Simulation summary

| Crystal | Space group | System | expt. | Theory | Remark | Result |
|---|---|---|---|---|---|---|
| IGZO | P2/m | vacancy on the In sublattice next to antisite Ga on the Zn sublattice, ordered cation arrangement, most stable geometry at each charge q | - | r²SCAN | not checked against measurements | defect relaxation volume in charge state -2 at E_F = E_VBM -2.4 Å³; relaxation volume for q = -2, E_F at the CBM -8.7 Å³; gradient of formation energy against tensile biaxial strain, (001) plane, charge -2, p-type limit (E_F at VBM) 20 meV/%; formation energy change per unit tensile strain under [100] uniaxial stress, q = -2, E_F at the valence band maximum 25 meV/% |
| 2H-MoSe2 | P63/mmc | H on Se's site | - | HSE06 | this charge state isn't settled | shortest H–Mo separation, defect charge +1 2.08 Å; off-center displacement of H (charge state +1) 0.67 Å; shortest H–Mo separation, defect charge 0 2.04 Å; off-center displacement of H (charge state 0) 0.74 Å; shortest H–Mo separation, defect charge -1 2.00 Å; off-center displacement of H (charge state -1) 0.78 Å |
| non-crystalline In–Ga–Zn oxide with [In]:[Ga]:[Zn] = 1:3:6 | - | Zn atom (neighbours O at 1.88, 1.93 and 2.04 Å; H at 1.74 Å; nearest metal Zn at 2.96 Å; 1.74 Å from the defect) at interstitial H (charge 0; as H on metal; nearest metals Zn at 1.7 Å, Zn at 1.7 Å, Ga at 2.8 Å, Zn at 2.8 Å and Zn at 3.1 Å) | - | HSE06 on r2SCAN geometries | a learned potential made the glass; the structure isn't a minimum in HSE06; this form is never the stable one in HSE06 | local s spin magnetization inside the PAW sphere -0.016 electrons; α minus β p-electron population in the atom's PAW sphere 0.010 electrons; d-projected spin population within the atomic PAW sphere 0.071 electrons |
| the reaction Mo(PF2)(PF3)2* → Mo(PF2)(PF3)* + PF3* on Mo(110) | - | - | - | r2SCAN+rVV10//rev-vdW-DF2 | this method puts whole depositions too far uphill | surface reaction energy ΔE, each adsorbate in its own cell -0.88 eV |
| single Y atom on free-standing ML 1H-MoSe₂ with one empty Se column | - | landing site, 79 atoms in the sheet supercell | - | HSE06+rVV10 on r2SCAN+rVV10 geometries | - | highest occupied molecular orbital (HOMO) energy with respect to the vacuum on the atom's side of the sheet -4.88 eV; lowest unoccupied molecular orbital (LUMO) energy with respect to the vacuum on the atom's side of the sheet -3.82 eV |
| amorphous Ga-Zn oxide (Ga:Zn = 1:1) | - | O atom (bonded to 2 Ga and 1 Zn; 3.20 Å from the defect) at interstitial H (charge -1; as H on metal; nearest metals Zn at 1.7 Å, Zn at 1.9 Å, Zn at 2.3 Å, Zn at 2.8 Å and Zn at 3.0 Å) | - | r²SCAN | not checked against measurements; a learned potential made the glass; usually not the lowest form at this charge; includes a lasting rearrangement of the glass; without the cell's charged background, about 0.2 eV higher per unit of positive charge; with the core hole its sign may differ | O 1s XPS binding energy shift (initial-state approximation) referenced to the mean of all O sites in the defect-free film -0.03 eV; defect-induced initial-state shift in the O 1s binding energy of the same atom 0.24 eV |
| bare Cu(111) slab | - | reaction [C4H9S]* + Hf(OiPr)4 → OiPr* + [C4H9S]Hf(OiPr)3 (Hf(OiPr)4 = tetraisopropoxohafnium) at a full inhibitor layer of butanethiol (bound by BuSH → C4H9S* + ½ H2; 6.1 per nm²), less one molecule per cell,, 1.48 nm² supercell | - | rev-vdW-DF2//r2SCAN+rVV10 | not checked against measurements; a higher saddle may lie on the way; a surface atom is drawn up, over an unknown barrier; an inhibitor lifts off the surface, over an unknown barrier; from a constrained structure, not a true saddle; the true top may be higher | E_TS − E(separated reactants) 2.16 eV; ΔE‡ (from the adsorbed state) 2.92 eV |
| clean Si(001)-2×1, with its top layer of Ge | - | reaction Sn (adatom) + Ge (top layer) → Sn (top layer) + Ge (adatom) (incorporation of an adatom), 2.36 nm² cell | - | rev-vdW-DF2//r2SCAN+rVV10 | not checked against measurements | ΔE of incorporation (negative = energetically favorable) 0.20 eV |
| ruthenium | P6₃/mmc | atomic H adsorbate on the (0001)-oriented surface, unreconstructed, with the A step (close-packed, with a square microfacet), on the vicinal (01-19) surface with terraces 10.5 Å wide on average, between A and B steps in turn, one H per 8.1 Å of step, with H at the step, in an fcc hollow, bonded to 1 Ru of the step's foot and 2 Ru of the terrace | - | r2SCAN+rVV10 on rescaled PBEsol geometries | not checked against measurements | energy relative to the most stable terrace site 0.05 eV |
| 4-layer stack of InSe in AbbA BccB CaaC AbbA stacking | - | stacking notation starts at the bottom, capitals mark anions | - | r2SCAN+rVV10 | not checked against measurements | mean on-site electrostatic potential of layer 2 with respect to that of layer 1 (layers labeled from the bottom) 13.0 mV; upward e⁻ transfer (layer 1 → layer 2) 0.19 ×10¹² cm⁻²; mean on-site electrostatic potential of layer 3 with respect to that of layer 2 (layers labeled from the bottom) -0.5 mV; upward e⁻ transfer (layer 2 → layer 3) 0.29 ×10¹² cm⁻²; mean on-site electrostatic potential of layer 4 with respect to that of layer 3 (layers labeled from the bottom) -15.0 mV; upward e⁻ transfer (layer 3 → layer 4) 0.42 ×10¹² cm⁻² |
| fluorite calcium fluoride | - | Li interstitial, most stable configuration on the diffusion path | - | r²SCAN | not checked against measurements | diagonal component of the isotropic elastic dipole tensor, P_11 = P_22 = P_33 (charge state +1, E_F at VBM, positive for lattice expansion) 2.3 eV |
| sapphire (alumina) | - | vacancy on the Al sublattice next to Si on the Al site, charge +1, spin 3/2, about C3 symmetry, nucleus: Al with 6 O at 1.85 to 1.96 Å, 4.0 Å from the atom with the most spin, mean of 3 alike | - | HSE06 | the ground state is unsure | ²⁷Al quadrupolar coupling constant 3.19 MHz; asymmetry parameter η 0.62; spin density integrated over the atom's Voronoi cell 0.006 electrons; integrated s spin density inside the atomic PAW sphere 0.001 electrons; net p-electron spin within the atom's projector augmented-wave sphere 0.003 electrons; d-orbital spin population in the atom's PAW sphere 0.002 electrons |
| amorphous GaZnO_x (Ga/Zn = 5/1) | - | O atom (of a hydroxyl; neighbours Ga at 1.85 Å (which has 4 O), Zn at 2.01 Å (5 O); H at 0.966 Å; 0.97 Å from the defect) at interstitial H (charge +1; as a hydroxyl; nearest metals Ga at 2.5 Å, Zn at 2.6 Å, Ga at 2.8 Å, Ga at 3.4 Å and Zn at 3.5 Å) | - | r²SCAN | such values missed their lab check; a learned potential made the glass; includes a lasting rearrangement of the glass; the sign means little, as η is near 1 | ¹⁷O QCC (C_Q) -7.27 MHz; electric field gradient asymmetry parameter 0.99 |
| gaseous Sc(OH) | - | name: hydroxoscandium | - | r2SCAN-D4//ωB97X-D3(BJ) | not checked against measurements | first adiabatic ionization energy 6.13 eV; VEA 0.43 eV; electron affinity (adiabatic) 0.53 eV; vertical electron detachment energy of the anion 0.63 eV |
| otherwise H-covered Si(110) | - | reaction PH3(g) → PH2* + H* (dissociative adsorption) at two bonded surface atoms (bare Ge and bare Ge), 1.25 nm² cell | - | rev-vdW-DF2//r2SCAN+rVV10 | not checked against measurements | binding energy before reaction (negative if bound) -0.74 eV; ΔE_rxn from the separated reactants to the product -1.41 eV |
| third transition state in the aqueous cleavage of the Si-N bond of Si(NH2)(OH)2-N(SiH3)2 (a cluster model of silicon nitride) by acid hydrolysis with H3O⁺ | - | 3 further explicit waters, etchant at 1 mol/L, associative path; at this point: H transfer | - | B3LYP-D4/C-PCM | - | interatomic distance r(Si-N) for the bond to the departing group 1.865 Å; absolute value of the imaginary frequency 665 cm^-1 |
| amorphous Si3N4 with 4.3 NH2 and 4.3 NH per nm² | - | tricarbonyl(2,3-dimethylbutadiene)ruthenium adsorbed on a full inhibitor layer of acetic acid (bound by AcOH + NH2* → C2H3O2* + NH3; 4.3 per nm²), less one molecule per cell,, 1.16 nm² cell | - | transition-state theory on optB88-vdW//r2SCAN+rVV10 | not checked against measurements; one patch of a glass that a learned potential made; the slab has a lower form; with estimated vibrations | activation energy for molecular desorption from the Arrhenius equation at 250 °C 0.84 eV; log10 of the rate coefficient for molecular desorption in s⁻¹ at 150 °C 8.4; log10 of the rate coefficient for molecular desorption in s⁻¹ at 250 °C 10.4; log10 of the rate coefficient for molecular desorption in s⁻¹ at 350 °C 11.6 |
| *AlH(CH₃)Cl → *AlH(CH₃) + *Cl on Al₃Ta(110) (Al-terminated) | - | - | - | r2SCAN+rVV10//rev-vdW-DF2 | this method puts whole depositions too far uphill | surface reaction energy ΔE, each adsorbate in its own cell 0.51 eV |
| gas-phase dissociative ionization e⁻ + Ru(EtCp)(dmpd) → Ru(EtCp)⁺ + dmpd + 2 e⁻ | - | dmpd: 2,4-dimethylpentadienyl | - | B2GP-PLYP-D3(BJ)//ωB97X-D3(BJ) | not checked against measurements; spin-contaminated | thermodynamic threshold energy at 0 K 11.11 eV |
| 2H-molybdenum disulfide | P6₃/mmc | N on the S site | - | HSE06 | not checked against measurements | highest stable defect charge state 0.00 e; minimum stable charge state -1 e |
| wurtzite-phase GaN in which phosphorus occupies 4.17% of the anion positions | - | Ga₄₈P₂N₄₆ supercell, zero stress, monodomain | - | PBEsol | not checked against measurements | elastic tensor component C11 329 GPa; elastic tensor component C12 123 GPa; elastic tensor component C13 89 GPa; elastic tensor component C33 367 GPa; elastic tensor component C44 87 GPa |
| thermal ALD of NiSi on Ni/Si-terminated NiSi(111) from NiCp2, then SiHCl3, then H2 | - | doses: 10 Pa for 2 s then 100 Pa for 10 s then 100 Pa for 10 s, with 5 s purges | - | a mean-field microkinetic model on rev-vdW-DF2 (worse than guessing on published processes) | this model missed its lab check; the model has no sink for the precursor's carbon, so any that stays limits growth; some by-products' volatility is assumed; no growth of NiSi; that may be false, as this functional puts deposition too far uphill | net number of Ni atoms deposited per unit area per cycle at 100 °C 0.00 atoms/nm²; net number of Si atoms deposited per unit area per cycle at 100 °C 0.00 atoms/nm² |
| gallium arsenide | - | Ti on the Ga site, minimum-energy configuration at every charge state | GaAs (F-43m): defect level above the valence band 0.6 eV (for Ti, donor, substitutional, DLTS) | DD-r2SCAN | - | transition level ε(+/0) measured from the VBM 0.42 eV; pressure coefficient of the energy separation from the VBM up to the (+1/0) level 3 meV/GPa; pressure coefficient of E_C − ε(+1/0) 111 meV/GPa |
| pentatitanium trisilicide | P6₃/mcm | tin impurity atoms dissolved, element-rich limits at μ_i = μ_i(pure element) or where a vacancy formation energy reaches zero, other compounds neglected | - | r²SCAN | this method missed its lab check; this route is in doubt | equilibrium E_a for Ti-vacancy-assisted diffusion from the ground-state site, Ti-rich 8.08 eV; equilibrium activation energy for diffusion by the Ti vacancy mechanism, relative to its most stable site (Si-rich limit) 3.84 eV |
| the reaction chain-C6* → 2 CCC* on Si-terminated IrSi(011) (axes b < a < c) | - | chain-C6: a chain of bare carbon atoms | - | harmonic transition-state theory on r2SCAN+rVV10//rev-vdW-DF2 | the same calculation in rev-vdW-DF2 missed its lab check on barriers | log10 k_fwd (s⁻¹) at 200 °C 2.1; log10 k_fwd (s⁻¹) at 300 °C 3.9; log10 k_fwd (s⁻¹) at 400 °C 5.1; log10 k_b (s⁻¹ per site, unit coverages) at 300 °C 8.8 |
| amorphous InGaO_x (In/Ga = 1/1) | - | Ga atom (neighbours O at 1.83, 1.84 and 1.92 Å; nearest metal Ga at 3.22 Å; 1.9 Å from the defect) with the most spin in its sphere at an O vacancy (charge +1; the missing O was bonded to 3 Ga; nearest metals Ga at 1.9 Å, Ga at 2.2 Å, Ga at 2.2 Å, Ga at 3.3 Å and In at 3.3 Å) | - | r²SCAN | a learned potential made the glass; it may ionize in a larger cell; this form is never the stable one in HSE06 | local s spin magnetization inside the PAW sphere 0.095 electrons; α minus β p-electron population in the atom's PAW sphere 0.083 electrons; d-projected spin population within the atomic PAW sphere 0.008 electrons |
| antipolar orthorhombic (Pbca) HfO2 with Y on 12.5% of the cation sites and compensating vacancies on 3.12% of the O sites, with the dopants filling adjacent cation planes in turn, normal to the polar phase's a axis | - | unstrained Hf₂₈Y₄O₆₂ supercell | - | r²SCAN | not checked against measurements | ΔE vs. Pca2_1 -7.0 meV per formula unit |
| non-crystalline In–Ga–Zn oxide with [In]:[Ga]:[Zn] = 1:1:2 | - | Zn atom (bonded to 4 O; 3.91 Å from the defect) at interstitial H (charge -1; as H on metal; nearest metals Zn at 1.5 Å, In at 2.0 Å, In at 3.3 Å, Zn at 3.6 Å and In at 3.7 Å) | - | HSE06 on r2SCAN geometries | such values missed their lab check; a learned potential made the glass; usually not the lowest form at this charge; includes a lasting rearrangement of the glass; the sign means little, as η is near 1 | C_Q(⁶⁷Zn) -14.1 MHz |
| gas-phase reaction Zr(MeCp)Et3 → Zr(MeCp)HEt2 + C2H4 | - | - | - | transition-state theory on PBE0-D3(BJ)//ωB97M-V | not checked against measurements; the saddle lies below the separated products | log10(k∞/s⁻¹) at 200 °C 0.4; log10(k∞/s⁻¹) at 300 °C 2.6; log10(k∞/s⁻¹) at 400 °C 4.1 |
| Ir(111) (clean surface) | - | F atom (bonded to C) of intact adsorbed CF, adsorbed at a surface density of 0.98 × 10¹⁴ per cm² | - | RPBE ΔSCF on r2SCAN+rVV10 geometries | its lab check passed, but had no case like this | Fermi-referenced F 1s XPS binding energy calibrated to a single measured peak 685.72 eV |
| the sublimation 2 CrO2F2(s) → Cr2F4O4(g) | - | layered structure, space group P21/c, 4 formula units per primitive cell | - | rev-vdW-DF2 | this method missed its lab check on differences between like compounds; the volume may be wrong, to judge by measurements; the crystal's bond lengths may be wrong, to judge by measurements; this functional's sublimation energies depend on the pseudopotentials | static energy of sublimation ΔE_sub, phonons and molecular vibrations excluded 89.0 kJ/mol; solid-to-gas enthalpy change at 298 K 83.1 kJ/mol |
| acidic Si–O hydrolysis (cluster: Si(OH)₃-OSi(OH)₃, model for: SiO₂, etchant: aq. H₃O⁺) | - | 3 additional explicit water molecules, 1 M etchant, associative mechanism | - | ωB97M-V/SMD//B3LYP-D4 | this method missed its lab check; probably too high, as the hydronium must stay beside the bond | ΔG(separated reactants → reactant complex) at 25 °C 24.1 kJ/mol; free energy of TS1 (Si–O formation with H transfer) relative to the isolated reactants at 25 °C 86.7 kJ/mol; Gibbs free energy of the intermediate (adduct) relative to the separated reactants at 25 °C 80.7 kJ/mol; ΔG(TS2, Si–O cleavage + H transfer) vs. separated reactants at 25 °C 85.2 kJ/mol; ΔG of the product complex vs. separated reactants (25 °C) 47.0 kJ/mol |